Computed values

kesterite SnZnCu$_2$Se$_4$ [I$\bar{4}$, tetragonal], element: Cu
functional: r2SCAN, initial state alone
average Cu 2p3/2 binding energy in the initial-state approximation: 931.39 eV
initial-state ΔE$_B$ of Cu 2p3/2 (max − min over sites): 0.01 eV